Within rev-vdW-DF2, Mo2WSe6 in C2/m, no. 12 is found to have a calculated VBM–CBM gap of 0.0 eV.

Within TM, Pd6BBi2 in Fm-3m is found to have a formation enthalpy of -0.3 eV per atom.

Within PET-OMat-S (machine-learned potential), CrSn3 in I4/mmm (remark: without LO-TO splitting) is found to have a highest Γ-point phonon frequency of 119 1/cm.

Na3WO4 in I-42m, no. 121 was studied in PBEsol, where its average volume per atom equals 15 A^3/atom.

Within PBEsol, K2NaUI6 in Fm-3m, no. 225 (remark: doubtful) is found to have a conduction-band effective mass of 4.92 mₑ.

Within PBEsol, ZrOs2Sn in Fm-3m, no. 225 is found to have an average volume per atom of 17 A^3/atom.

In5BSb6 in C222, no. 21 was studied in r²SCAN, where its formation enthalpy equals -0.1 eV per atom.

CrPt12Zn3 in P4/mmm, no. 123 was studied in PBEsol+DMFT, where its highest long-lived on-site d-electron moment in the paramagnetic (PM) phase equals 3.152 μB and its largest instantaneous d-electron local moment equals 3.493 μB.

Ca2HfTiO6 in I4/m, no. 87 (at 6 GPa) was studied in r²SCAN (remark: doubtful), where its mh* (harmonic average over directions) equals 0.730 mₑ.

Within PBEsol, K3TaSeTe3 in R3m (-1% uniaxial strain along [0001]) is found to have a conduction-band effective mass of 0.96 mₑ.

Within PET-OMAD-S (machine-learned potential), IrPt2Ge4 in C2/m, no. 12 is found to have a bulk modulus B of 143 GPa.

Within r²SCAN, Mg3WO6 in R3, no. 146 is found to have an average volume per atom of 10 A^3/atom.

FeCo4Mn in P6/mmm, no. 191 was studied in PBEsol (remark: doubtful), where its spin-orbit-induced magnetic anisotropy energy (positive for an easy axis) equals -0.053 meV per atom and its volumetric magnetocrystalline anisotropy Kmc (positive for easy axis, negative for easy plane) equals -0.776 MJ/m³.

Within PET-OMat-S (machine-learned potential), Ca2PdRh3Ge2P2 in C2, no. 5 is found to have a formation enthalpy of -0.9 eV per atom.

pyrite-type GeN2 in Pa-3, no. 205 (under uniaxial strain of -3% in the [111] direction) was studied in r²SCAN, where its conduction-band effective mass equals 0.52 mₑ.

Ta4Ni in I4/m, no. 87 was studied in HSE06, where its N(E) within ~0.2 eV of EF equals 0.813 states/eV per atom.